yttrium nickel aluminum germanide (Y$_2$Ni$_4$AlGe$_3$) (P$\bar{4}$m2), +3% strain along the [100] axis, no transverse cell relaxation by r2SCAN+rVV10 => density of states within about 0.2 eV of the Fermi level 0.588 states/eV per atom
Nb$_3$WC$_2$N$_2$ (P3m1) by PET-OMat-S (machine-learned potential) (remark: without LO-TO splitting) => highest zone-center phonon 714 cm-1
Co6PtGe4 (P3m1) by PET-OMat-S (machine-learned potential) => formation energy -0.09 eV/atom
La-Pd compound La$_2$Pd (Pnma) by GGA-PBEsol => density of states within about 0.4 eV of the Fermi level 1.049 states/eV per atom